Calculated properties

Task: estimate the PBEsol result for La₃MnRu₅Sb₆ [P2] (far pair) (remark: doubtful: the cell, or its vacuum, may be too small for this result).
Answer: interaction energy of the pair (negative for attraction) 0.120 eV

Task: estimate the LDA result for Nb_W (next to 6 Se) in MoSe₃Te₅W₃ [P3m1] (1 in 9) (remark: doubtful: it includes the strain energy of another functional's geometry).
Answer: substitution energy -1.21 eV

Q: What does MACE-MPA-0 (machine-learned potential) give for a MoNNb(112̄0) slab [P3m1] (6.2 Å film)?
A: The surface energy is 2.12 J/m².

Task: estimate the HSE06 result for an AgPd₂Sc₂(100) slab [P4/mbm] (11.0 Å film).
Answer: work function 3.60 eV

Q: What does LDA give for a (010) film of ScAsTe (about 8 Å thick (on the ordered crystal's own axes), with Sb for the outermost As)?
A: The density of states within about 0.2 eV of the Fermi level is 0.728 states/eV per atom.

Task: estimate the r2SCANh result for K substituting for Ba in Ba2LaFeO6 [Fm-3m] (1 in 8) (remark: not the ground state).
Answer: calculated widest gap near the Fermi level 1.839 eV, calculated gap between filled and empty levels 0.000 eV, net spin moment of the cell 13 μB and largest spin moment on one atom 2.667 μB

Q: What does WC give for Au_Pt in fluorite-type PtSn₂ (1 in 8)?
A: The density of states within about 0.4 eV of the Fermi level is 0.402 states/eV per atom.

Task: estimate the r2SCAN-L result for VRuNi2Si5 [Imm2].
Answer: density of states within about 0.4 eV of the Fermi level 0.307 states/eV per atom

Q: What does r2SCAN+rVV10 give for a CuOSSc(112̄0) slab [R3̄m] (7.2 Å film)?
A: The surface energy is 1.03 J/m².

Task: estimate the PBEsol result for Se_S⁰ in Ag₂BaGeSSe₃ [P1] (32-atom cell, from the pure elements).
Answer: formation energy 0.21 eV

Task: estimate the HSE12s result for an AgCa₅Pd₄(110) slab [P4/mmm] (9.9 Å film).
Answer: calculated band gap 0.00 eV

Q: What does HSE06 give for Sn_Zn⁰ (site 2 of 3) in CdO₆SnZn₃ [R3m] (33-atom cell, from the pure elements) (remark: doubtful: it includes the strain energy of another functional's geometry)?
A: The formation energy is 0.15 eV.